With r²SCAN, we obtain for the (110) facet of VIrCuGa [F4̄3m, cubic] (t_film = 10.5 Å) (remark: doubtful: the cells may be in different spin or electronic states, so their differences needn't come from the stated change) a surface formation energy of 1.74 J m-2.